Computed values

## SnCdTlKTe4 (space group I222), (010)-oriented surface, 4.2 Å film
HISS results
calculated band gap: 1.82 eV

## NbFePb2O6 (space group Fm-3m)
LDA results
average DOS within approximately ±0.4 eV of the Fermi level: 0.247 states/eV per atom
electron spin polarization in an energy window around EF: -8.78 %
maximum site-projected spin moment: 3.681 μB
expt.: PbFe0.5Nb0.5O3 (alloy, rhombohedral perovskite, R3): ordered moment 0.8 μB (polycrystal, for Fe, 77 K, neutron diffraction)

## CoMn2Si (space group Pmmm), substitutional Ge impurity at the Si site (Ge_{Si}), 1 in 8
r²SCAN results
remark: doubtful
substitution energy: 0.84 eV

## Sn3Si5C6Ge2 (space group P1), Sb substituting for Si (site 5 of 5), 1 in 10
HSE06 results
remark: doubtful: the cells may differ in a second way, such as a distortion that only some of them made, so their differences needn't come from the stated change
average DOS within approximately ±0.4 eV of the Fermi level: 0.105 states/eV per atom

## VTi10Sb5 (space group C2), neutral vacant Sb site (Va_{Sb}) (next to 10 Ti), 32-atom cell
r²SCAN results
mean outward NN displacement Δr around the defect: -0.150 Å
largest host-atom relaxation distance: 0.857 Å

## Sn4AgSb5 (space group I4/mmm), neutral vacant Sb site (Va_{Sb}) (next to 4 Ag and 2 Sn), 50-atom cell
HSE06 results
average DOS within approximately ±0.4 eV of the Fermi level: 0.422 states/eV per atom

## CuTi6Te2 (space group P-62m), (10-10)-oriented surface, 12.2 Å film
LDA results
remark: doubtful: it includes the strain energy of another functional's geometry
E_surf: 1.54 J/m²

## Sn2HfGeO8 (space group Immm)
LAK results
calculated band gap: 2.52 eV

## U2S3OCl4 (space group R3m)
HSE06+D3(BJ) results
harmonic mean of the directional hole effective masses: 3.605 m_0
GH: 17.12 GPa
Hill Young's modulus EH: 41.58 GPa
Γ-point frequency of the computational cell's topmost phonon branch: 1006 cm⁻¹
νH: 0.214

## SnGePb6 (space group P-42m)
GGA-PBEsol results
formation energy: 0.29 eV/atom

## SrAg2GaSi, (100) film, about 9 Å thick (on the ordered crystal's own axes), with Pd for the outermost Ag
HSE06 results
average DOS within approximately ±0.2 eV of the Fermi level: 0.367 states/eV per atom

## wolframite-type GaTaO4 (space group P2/c)
LDA results
remark: doubtful
harmonic mean of the directional hole effective masses: 2.055 m_0